Calculated properties

1. a shorted capacitor of polar (Pca21) Hf0.5Zr0.5O2 (001) between Mo(110) electrodes, 8 cation planes thick, ordered alloy, bcc Mo strained to fit the film, abrupt single-domain model, polarization counted from cubic fluorite, polarized from bottom to top, with one added H atom between cation planes 7 and 8 from the bottom, one per 79 Å², neutral cell: PBEsol with a finer k-mesh on r2SCAN+rVV10 geometries (remark: not checked against measurements) hydrogen insertion energy referenced to H2 at 0 K, uncorrected 0.06 eV
2. adsorbate-free Ge(100) with buckled Ge-Ge dimers in a p(2×2) arrangement, Si atom (bonded to 3 Cl and Si, and to Ge of the surface) of intact adsorbed Si2Cl6, coverage 0.78 per nm²: PBEsol ΔSCF on r2SCAN+rVV10 geometries (remark: not checked against measurements; at best metastable, as a reacted form is lower) chemical shift ΔEb of the silicon 2p3/2 binding energy relative to silicon bonded to 3 chlorine atoms and to silicon in Si2Cl6 vapour -2.74 eV
3. anatase titanium dioxide, chromium-for-titanium substitution (CrTi), charge 0, spin 1, about C2v symmetry, nucleus: O with 3 Ti at 1.93 to 1.98 Å, 3.8 Å from the atom with the most spin, mean of 4 alike: PBEsol on HSE06 geometries Fermi contact hyperfine coupling a_iso of ¹⁷O 0.27 MHz, electron–nuclear dipolar coupling constant T for ¹⁷O (A∥ = A_iso + 2T) 0.25 MHz, ¹⁷O NQCC -0.89 MHz, spin density integrated over the atom's Voronoi cell -0.003 electrons
4. 4H-SiC(000-1) slab whose top C atoms each carry one H, after adsorbing 2.0 O per nm², 0.98 nm² cell: RPBE//r2SCAN+rVV10 (remark: a rebuilt layer, which a real surface needn't reach; on the hexagonally stacked one of this polytype's two terraces; r2SCAN+rVV10 missed its lab check on level shifts) ΔV_vac relative to the unmodified surface, referenced to the bulk-like potential in the slab interior 0.52 eV
5. splitting of surface-bound SiHCl3 into adsorbed SiHCl2 and one chlorine adatom on the silicon-terminated (10-12) face of NbSi2 precovered with 5.2 iodine atoms per square nanometer, 1.53 nm² cell: rev-vdW-DF2 (remark: this method missed its lab check on clean surfaces' barriers) reverse barrier height, Eb,rev, from products at infinite separation on the surface 2.10 eV, transition-state energy relative to the gas-phase reactant 1.06 eV
6. Re/Re(0001), single adatom at a B-type step: PBEsol energy at the lower step edge relative to the terrace -0.873 eV
7. wurtzite gallium nitride in P63mc, calcium–phosphorus defect pair (CaGa–PN), charge 0, spin 1/2, about C3v symmetry, nucleus: P with 3 Ga at 2.23 Å and 1 Ca at 2.61 Å, part of the defect and with the most spin: HSE06 spin density integrated over the atom's Voronoi cell 0.634 electrons, site-projected net spin of s character (PAW sphere) 0.012 electrons, p-orbital spin population in the atom's PAW sphere 0.369 electrons, integrated d spin density inside the atomic PAW sphere 0.001 electrons
8. amorphous InGaZnO_x (In/Ga/Zn molar ratio 3/1/1), In atom (neighbours O at 2.10, 2.11, 2.12, 2.17 and 2.27 Å; nearest metal Ga at 2.85 Å; 2.8 Å from the defect) at interstitial H (charge +1; as a hydroxyl; nearest metals Zn at 2.4 Å, In at 2.6 Å, In at 2.7 Å, In at 2.8 Å and In at 3.4 Å): LAK ΔSCF on r2SCAN geometries (remark: not checked against measurements; a learned potential made the glass; without the cell's charged background, about 0.2 eV higher per unit of positive charge) In 3d core-level shift (CLS) from the mean In binding energy in the pristine film 0.27 eV
9. amorphous In-Ga oxide (In:Ga = 1:1), In atom (neighbours O at 2.04, 2.12, 2.22 and 2.24 Å; H at 1.81 Å; nearest metal In at 3.24 Å; 1.81 Å from the defect) at interstitial H (charge -1; as H on metal; nearest metals In at 1.8 Å, In at 2.2 Å, In at 2.5 Å, Ga at 3.0 Å and Ga at 3.2 Å): LAK on r2SCAN geometries (remark: such values missed their lab check, which had only other elements; a learned potential made the glass; usually not the lowest form at this charge) ¹¹⁵In quadrupolar coupling constant C_Q -239 MHz, asymmetry ηQ of the quadrupole coupling tensor 0.39
10. SiI2CH2CHCH2 on the Co/Si-terminated (110) surface of CoSi2: RPBE//rev-vdW-DF2 (remark: the same calculation in rev-vdW-DF2 missed its lab check; some starts fell apart, so it may be short-lived) E_f (vs. CH4(g), SiH4(g), HI(g), H2(g)) 1.12 eV
11. dehydrogenation of NH3* to NH2* by adsorbed N,N'-dimethylacetamidinate to form the adsorbed amidine on Co(0001), HMe-amd: N,N'-dimethylacetamidine, Me-amd: N,N'-dimethylacetamidinate: harmonic transition-state theory on rev-vdW-DF2 (remark: this method missed its lab check on barriers) log10(kf/s⁻¹) at 200 °C, per site at unit coverages 3.3, log10(kf/s⁻¹) at 300 °C, per site at unit coverages 4.7, log10(kf/s⁻¹) at 400 °C, per site at unit coverages 5.6, log10 of the reverse rate coefficient in s⁻¹ per surface site at 300 °C, for unit coverages of the reacting species 9.2
12. Mn(C2O4)(H2O)4⁺ (aq), octahedral, quintet, ligand bound by 2 carboxyl O; ligand, in any protonation state: oxalate: ωB97M-V/SMD//B3LYP-D4 with no outer waters highest occupied MO energy -10.461 eV, LUMO energy (may be a diffuse state) -1.798 eV, implicit-solvent free energy of solvation -505.9 kJ/mol, molecular dipole moment referenced to the center of mass 27.89 D